According to r²SCAN, Sc$_2$ZrIn [P4/mmm, no. 123] (-1% (001) biaxial strain) (remark: without LO-TO splitting) has an ω$_{max}$(Γ) of 209 cm⁻¹. According to HSE06, NaCaCoH6 [F-43m] has a calculated VBM–CBM gap of 4.48 eV. At the r²SCAN level, Ti5Ag [Cmmm] shows a density of electronic states g(E) within roughly 0.2 eV on either side of the Fermi level of 1.412 states/eV per atom, an unscreened plasma energy averaged over polarisation directions of 3.282 eV and a ρ × λ (directional average) of 11.01 10⁻¹⁶ Ω m². According to PBEsol, Y$_2$Ni$_8$SnGe [Immm, no. 71] has a mean atomic volume of 14.2 Å^3/atom. At the MACE-MPA-0+D3(BJ) (machine-learned potential) level, Ba2SrW2O9 [R-3m] shows a modulus of rigidity (Hill average) of 56.04 GPa, a VRH Young's modulus of 142.3 GPa, a C$_{11}$ of 201.9 GPa, a C$_{12}$ of 72.17 GPa, a C$_{13}$ of 61.73 GPa and a C$_{33}$ of 146.8 GPa. According to PBEsol, Sr4Te3 [R-3m] (at 0.5 GPa) (remark: without LO-TO splitting) has an ω$_{max}$(Γ) of 152 cm⁻¹. According to HSE06, Pb7S2Se2Te3 [C2/m] (remark: doubtful) has an electron effective mass m* of 0.15 mₑ. According to r²SCAN, MgCd$_5$S$_2$Te$_4$ [P3m1, no. 156] (under 3 GPa pressure) (remark: without LO-TO splitting) has an ω$_{max}$(Γ) of 389 cm⁻¹. At the PET-MAD-S 1.6 (machine-learned potential) level, Rb$_2$Cd$_2$H$_4$ClF [I4/mmm, no. 139] shows an E$_{form}$ of -0.79 eV atom⁻¹. According to GAM, InAl$_4$P$_4$Sb [R3m, no. 160] (+1.5% uniaxial strain parallel to [11-20]) has a calculated minimum direct band gap of 0.656 eV. At the RPA@r2SCAN level, Ta$_2$Nb$_3$W [R-3m, no. 166] shows an E$_{form}$ of 0.10 eV atom⁻¹. At the HSE06 level, YAu$_2$Ga$_3$ [P6/mmm, no. 191] shows a density of electronic states g(E) within roughly 0.2 eV on either side of the Fermi level of 0.250 states/eV per atom. At the r²SCAN level, Pt$_2$Cu$_2$AsPS$_4$ [Cm, no. 8] (under 4 GPa pressure) shows a maximum first-shell bond length around copper of 2.262 angstrom and a dilatation ΔV/V of -2.963 %. According to r2SCAN+SOC, CrCoGe [P6$_3$/mmc, no. 194] has a net spin moment of 1.13 μB/atom. According to WC, LiLaS2 [R3m] has a harmonic mean of the directional hole effective masses of 0.849 mₑ. According to HSE06, RbCs4AuP2 [R-3m] has a mean atomic volume of 38.0 Å^3/atom. At the HSE06 level, In2Al2NAs3 [Cm] shows a mean atomic volume of 21.6 Å^3/atom. According to HSE06, MgCdZn$_3$S$_5$ [R3m, no. 160] (-2% (0001) biaxial strain) has a calculated VBM–CBM gap of 2.86 eV. At the TM level, TiNbCoSi$_2$ [I-4m2, no. 119] (under 2.5 GPa pressure) shows a net spin moment of 0.40 μB/atom. According to PET-OMat-S (machine-learned potential), W$_3$RuCN [C2, no. 5] has a highest Γ-point phonon frequency of the simulation cell of 749.5 cm⁻¹. According to HSE06, MnNi2Al [Fm-3m] has a calculated VBM–CBM gap of 0.00 eV. According to OFR2, Rb2ZnSiTe4 [I-42m] has a harmonic mean of the directional hole effective masses of 0.721 mₑ. According to HSE06+D3(BJ), Sr2GaAl [R3m] has an E$_{form}$ of -0.32 eV atom⁻¹. At the HSE06 level, Zn4SeTe3 [Pmm2] shows an electron effective mass m* of 0.12 mₑ.